Ge(100)-(2×1):H with one H per dimer atom, reaction Ge-H* + PH2(tBu) → Ge-PH(tBu)* + H2 (PH2(tBu) = (tert-butyl)phosphine), 1.28 nm² surface unit cell
functional: optB88-vdW//r²SCAN+rVV10
remark: not checked against measurements
ΔE_r for forming the adsorbed products from the non-interacting reactants: -0.69 eV
reaction energy including product desorption, relative to the separated reactants: -0.62 eV
by-product desorption energy: 0.06 eV

amorphous HfO2 with 6.7 × 10¹⁴ F atoms/cm², reaction Ru(tmm)(CO)3 → Ru(tmm)(CO)2* + CO (Ru(tmm)(CO)3 = tricarbonyl(trimethylenemethane)ruthenium), 1.19 nm² surface unit cell
functional: optB88-vdW//r²SCAN+rVV10
remark: not checked against measurements; one patch of a glass that a learned potential made; the slab has a lower form
ΔE_r for forming the adsorbed products from the non-interacting reactants: 0.53 eV
reaction energy including product desorption, relative to the separated reactants: 0.77 eV
by-product desorption energy: 0.24 eV

Cu(111) (clean surface), reaction [C6H6N]* + Hf(MeCp)2Me2 → Me* + [C6H6N]Hf(MeCp)2Me (Hf(MeCp)2Me2 = dimethylbis(methylcyclopentadienyl)hafnium) at a full inhibitor layer of aniline (bound by aniline → C6H6N* + ½ H2; 5.4 per nm²), 1.48 nm² surface unit cell
functional: optB88-vdW//r²SCAN+rVV10
remark: not checked against measurements; a surface atom is drawn up, over an unknown barrier; the separated products may be too high
reaction energy including product desorption, relative to the separated reactants: 1.76 eV

a-SiO2 (4.1 OH/nm²), reaction Mo(MeCp)(CO)2(NO) → Mo(MeCp)(CO)(NO)* + CO (Mo(MeCp)(CO)2(NO) = dicarbonyl(methylcyclopentadienyl)(nitrosyl)molybdenum) at a full inhibitor layer of acetic acid (bound by AcOH + OH* → C2H3O2* + H2O; 3.4 per nm²), 1.45 nm² surface unit cell
functional: HSE06-D3(BJ)//r²SCAN+rVV10
remark: not checked against measurements; one patch of a glass that a learned potential made; the slab has a lower form
ΔE_r for forming the adsorbed products from the non-interacting reactants: 0.88 eV

Ru(10-10) (clean surface), reaction C5H14NSi* → CH2* + C4H12NSi* at a full inhibitor layer of (dimethylamino)trimethylsilane (bound by SiMe3(NMe2) → SiC5H14N* + ½ H2; 2.2 per nm²), 0.92 nm² surface unit cell
functional: rev-vdW-DF2//r²SCAN+rVV10
remark: r2SCAN+rVV10 missed its lab check on layers' densities and losses; its electronic state is in doubt; r2SCAN+rVV10's magnetism here may be an artefact; the products may lie far above their lowest places
reaction energy with products adsorbed: -0.29 eV

TiN (100), bare, reaction MoO2(acac)2 → C10H13MoO6* + H* (by C-H scission, with the H going to the surface's N; MoO2(acac)2 = bis(acetylacetonato)dioxomolybdenum), 1.78 nm² surface unit cell
functional: RPBE//r²SCAN+rVV10
remark: not checked against measurements
ΔE_r for forming the adsorbed products from the non-interacting reactants: -0.72 eV

β-Si3N4(0001) with 6.0 OH and 6.0 NH per nm², carrying the product of O-H* + RuCp2 → O-Ru(C5H5)* + CpH, reaction Ru(C5H5)* + H2 → RuH* + CpH, 1.50 nm² surface unit cell
functional: optB88-vdW//r²SCAN+rVV10
remark: not checked against measurements; the slab has a lower form
reaction energy including product desorption, relative to the separated reactants: 2.71 eV

bare W(110), reaction Al(iBu)3 → Al(iBu)2* + iBu* (Al(iBu)3 = triisobutylaluminium) at a full inhibitor layer of (dimethylamino)trimethylsilane (bound by SiMe3(NMe2) → SiC5H14N* + ½ H2; 2.0 per nm²), less one molecule per cell,, 1.48 nm² cell
functional: optB88-vdW//r²SCAN+rVV10
remark: not checked against measurements
ΔE_r for forming the adsorbed products from the non-interacting reactants: -1.87 eV

amorphous MoO3 with 4.1 OH per nm² (a model of molybdenum's native oxide), reaction [C2H5O]* + Ru(EtCp)2 → EtCp* + [C2H5O]Ru(EtCp) (Ru(EtCp)2 = bis(ethylcyclopentadienyl)ruthenium) at a full inhibitor layer of ethanol (bound by EtOH + OH* → C2H5O* + H2O; 3.4 per nm²), 1.46 nm² cell
functional: HSE06-D3(BJ)//r²SCAN+rVV10
remark: not checked against measurements; one patch of a glass that a learned potential made
reaction energy including product desorption, relative to the separated reactants: 2.42 eV

Mo(110)-(2×1)-O (0.5 ML, threefold hollow sites), reaction Ru(EtCp)2 → C14H17Ru* + H* (by C-H scission, with the H going to the surface's O; Ru(EtCp)2 = bis(ethylcyclopentadienyl)ruthenium), 1.12 nm² surface unit cell
functional: rev-vdW-DF2//r²SCAN+rVV10
remark: not checked against measurements
ΔE_r for forming the adsorbed products from the non-interacting reactants: -0.72 eV

(2×1)-reconstructed Si(100) with each dimer capped by one NH2 and one H (NH2 groups all on the same side of the row), reaction Ru(tmm)(CO)3 → Ru(tmm)(CO)2* + CO (Ru(tmm)(CO)3 = tricarbonyl(trimethylenemethane)ruthenium) at a full inhibitor layer of butanethiol (bound by BuSH + NH2* → C4H9S* + NH3; 3.4 per nm²), 1.18 nm² surface unit cell
functional: r²SCAN+rVV10
remark: not checked against measurements
ΔE_r for forming the adsorbed products from the non-interacting reactants: 1.74 eV
reaction energy including product desorption, relative to the separated reactants: 1.26 eV

bare cubic TaN(100), distorted, reaction hexyne → C6H9* + H* (by C-H scission, with the H going to the surface's N; hexyne = 3-hexyne), 1.54 nm² cell
functional: r²SCAN+rVV10
remark: not checked against measurements; a structure isn't fully relaxed; other bonds change too; the ideal slab's distortion is peculiar to this cell
ΔE_r for forming the adsorbed products from the non-interacting reactants: -2.27 eV